Simulation summary

r2SCAN run on Ir2 Rh1 W1 in Ama2, #40 finished: K0 = 359 GPa